Computed values

Formula & System & Method & Remark & Transition level above valence band of 4H-SiC (+1/-1) [eV] \\
\hline
H interstitial near the nitrided SiO2/4H-SiC interface on the polar faces & 1.2 Å into the amorphous SiO2 from interface 2, the C face, (000-1), of 4H-SiC against nitrided SiO2, bonded to 1 N at charge +1, bonded to 1 O at charge -1 & HISS & one site in one model; the H stays a proton, with its electrons on the stack's own atoms; its depth differs with its charge; the same calculation in HSE06 missed its lab check & 2.47 \\